Simulation summary

(1 0 0)-oriented MoRu$_2$Ni surface (#44), 4.1 Å film by r²SCAN+rVV10 (remark: doubtful: it includes the strain energy of another functional's geometry) → γ$_{surf}$ 3.14 J/m^2
Zr4Pt4SnGeSi2 (Pm) by r²SCAN+rVV10 → average electron effective mass 1.04 m0
Ba$_2$Sr$_2$Zn$_3$F$_{14}$ (#143) by SevenNet-0+D3(BJ) (machine-learned potential) → v$_t$ (polycrystal) 2.341 km/s, Debye temperature (elastic) 317.4 K
La$_3$Pt$_4$Zn$_4$ (#12) by DFT-r2SCAN → density of states within about 0.4 eV of the Fermi energy 0.495 states/eV per atom